We ran r2SCAN meta-GGA on the recoil ejection of Cl from the surface of initially bare W(110), then modified (added Cl: 3.5 per nm²) (kick along the outward normal to the Cl atom, which has 3 Cl-W bonds to the surface and is outermost, 0.85 nm² cell at 0 K) (remark: this method missed its lab check on differences between elements' cohesive energies) and found that its single-point removal energy of neutral Cl with no geometry optimization is 4.28 eV.

We ran r2SCAN+rVV10 on r2SCAN geometries on the recoil ejection of CuBr from the surface of Br-modified Cu(111) (1.5 Br nm⁻² added to the bare surface) (kick along the outward normal to the group CuBr as a whole with ligands that it shared with its neighbours, which has 9 Cu-Cu and 2 Br-Cu bonds to the surface and whose Cu lies 2.02 Å below the highest atom, 0.66 nm² cell at 0 K) (remark: the same calculation in r2SCAN missed its lab check on differences between elements' cohesive energies) and found that its energy required to fully detach neutral CuBr without re-optimisation of either fragment is 5.32 eV.

When the recoil ejection of SiF3 from the surface of hydrogen-terminated silicon (111) surface (one H per topmost atom) after uptake of 3.5 HF per square nanometer (SiF3 recoiling as a unit along the outward normal, bound to the surface by 1 Si–Si bond, its Si initially 0.93 Å below the uppermost atom, 1.15 nm² supercell at 0 K) is calculated with PBEsol on r2SCAN geometries (remark: the same calculation in r2SCAN missed its lab check on differences between elements' cohesive energies), the energy required to fully detach neutral SiF3 without re-optimisation of either fragment is 3.24 eV.

We ran HSE06 on r2SCAN geometries on the recoil ejection of GeH2 from the surface of HCl-modified H:Si0.5Ge0.5(100)-(2×1) (3.3 added HCl/nm², originally one H per dimer atom) (GeH2 recoiling as a unit along the outward normal, bound to the surface by 2 Ge–Ge bonds, its Ge initially 3.37 Å below the uppermost atom, 1.22 nm² supercell at 0 K) (remark: not checked against measurements) and found that its energy required to fully detach neutral GeH2 without re-optimisation of either fragment is 4.23 eV.

We ran PBEsol on r2SCAN geometries on the recoil ejection of Cl from the surface of Cl-modified Mo(110) (3.6 Cl nm⁻² added to the bare surface) (PKA: outermost Cl with 3 Cl–Mo bonds to the surface, direction: outward normal, cell: 0.84 nm², temperature: 0 K) (remark: the same calculation in r2SCAN missed its lab check on differences between elements' cohesive energies) and found that its single-point removal energy of neutral Cl with no geometry optimization is 4.80 eV.

We ran PBEsol on r2SCAN geometries on the recoil ejection of Br from the surface of initially bare monoclinic HfO2(-111), then modified (O replaced by 2 Br: 3.1 per nm²) (1.31 nm² slab at 0 K, outermost Br launched along the outward normal, 1 bond to substrate Hf) (remark: not checked against measurements) and found that its single-point removal energy of neutral Br with no geometry optimization is 4.84 eV.

We ran PBEsol on r2SCAN geometries on the recoil ejection of Ge from the surface of clean (100) surface of germanium with buckled dimers in a p(2×2) arrangement (kick 25° from the outward normal at a random open azimuth to the Ge atom, which has 3 Ge-Ge bonds to the surface and is outermost, 1.28 nm² cell at 0 K) (remark: the same calculation in r2SCAN missed its lab check on differences between elements' cohesive energies) and found that its single-point removal energy of neutral Ge with no geometry optimization is 5.23 eV.

When the recoil ejection of H from the surface of H-modified Ru(0001) (5.3 H nm⁻² added to the bare surface) (PKA: outermost H with 3 H–Ru bonds to the surface, direction: outward normal, cell: 0.76 nm², temperature: 0 K) is calculated with PBEsol on r2SCAN geometries (remark: the same calculation in r2SCAN missed its lab check on differences between elements' cohesive energies), the single-point removal energy of neutral H with no geometry optimization is 3.09 eV.

We ran r2SCAN+rVV10 on r2SCAN geometries on the recoil ejection of S from the surface of two-dimensional MoS2 monolayer (kick 25° from the outward normal at a random open azimuth to the S atom, which has 3 S-Mo bonds to the surface and is outermost, 1.40 nm² cell at 0 K) (remark: not checked against measurements) and found that its single-point removal energy of neutral S with no geometry optimization is 6.25 eV.

We ran HSE06 on r2SCAN geometries on the recoil ejection of SiF from the surface of α-cristobalite SiO2(101) at a coverage of 4.9 F/nm² (SiF with 3 Si-O bonds to the surface given a translational kick straight out along the normal, its Si starting 1.45 Å under the highest atom, in a 1.63 nm² cell at 0 K) (remark: not checked against measurements) and found that its energy required to fully detach neutral SiF without re-optimisation of either fragment is 16.02 eV.

We ran r2SCAN meta-GGA on the recoil ejection of Al from the surface of bare Al(100) (kick along the outward normal to the Al atom, which has 8 Al-Al bonds to the surface and is outermost, 1.27 nm² cell at 0 K) (remark: this method missed its lab check on differences between elements' cohesive energies) and found that its single-point removal energy of neutral Al with no geometry optimization is 4.20 eV.

We ran PBEsol on r2SCAN geometries on the recoil ejection of Cl from the surface of initially bare TiN(100), then modified (N replaced by 3 Cl: 2.8 per nm²) (kick along the outward normal to the Cl atom, which has 2 Cl-Ti bonds to the surface and is outermost, 0.71 nm² cell at 0 K) (remark: not checked against measurements) and found that its single-point removal energy of neutral Cl with no geometry optimization is 5.18 eV.

We ran RPBE on r2SCAN geometries on the recoil ejection of SiF from the surface of β-Si3N4(0001) with 6.0 F and 6.0 NH per nm² (kick 25° from the outward normal at a random open azimuth to the group SiF as a whole, which has 3 Si-N bonds to the surface and whose Si lies 1.28 Å below the highest atom, 1.50 nm² cell at 0 K) (remark: not checked against measurements) and found that its energy required to fully detach neutral SiF without re-optimisation of either fragment is 11.87 eV.

When the recoil ejection of Al from the surface of bare α-Al2O3(1-102) (kick along the outward normal to the Al atom, which has 5 Al-O bonds to the surface and lies 0.41 Å below the highest atom, 1.22 nm² cell at 0 K) is calculated with r2SCAN+rVV10 on r2SCAN geometries (remark: not checked against measurements), the single-point removal energy of neutral Al with no geometry optimization is 16.04 eV.

When the recoil ejection of S from the surface of two-dimensional WS2 monolayer (kick 25° from the outward normal at a random open azimuth to the S atom, which has 3 S-W bonds to the surface and is outermost, 1.39 nm² cell at 0 K) is calculated with RPBE on r2SCAN geometries (remark: not checked against measurements), the single-point removal energy of neutral S with no geometry optimization is 5.58 eV.